formula & case & theory & remark & result \\
\hline
amorphous InZnO_x (In/Zn = 5/1) & pristine & r²SCAN with semicore states & such values missed their lab check; a learned potential made the glass & mean size of the quadrupole coupling C_Q of ⁶⁷Zn (highest of 7 quenched samples) 24.1 MHz; scatter (1σ) of the mean size of the quadrupole coupling C_Q of ⁶⁷Zn (over 7 quenched samples) 1.8 MHz \\
amorphous Ga-Zn oxide (Ga:Zn = 5:1) & 12 Zn atoms, defect-free, quenched sample 7 & r²SCAN with semicore states & such values missed their lab check; a learned potential made the glass & mean size of the quadrupole coupling C_Q of ⁶⁷Zn (over all) 23.6 MHz; mean size of the quadrupole coupling C_Q of ⁶⁷Zn (over the 8 bonded to 4 O) 22.2 MHz; mean size of the quadrupole coupling C_Q of ⁶⁷Zn (over the 4 bonded to 5 O) 26.4 MHz \\
amorphous GaZnO_x (Ga/Zn = 1/2) & 48 Zn atoms, pristine structure from quench run 3 & LAK on r²SCAN geometries & such values missed their lab check; a learned potential made the glass & mean size of the quadrupole coupling C_Q of ⁶⁷Zn (over all) 21.9 MHz; mean size of the quadrupole coupling C_Q of ⁶⁷Zn (over the 38 bonded to 4 O) 22.5 MHz; mean size of the quadrupole coupling C_Q of ⁶⁷Zn (over the 10 bonded to 5 O) 19.8 MHz \\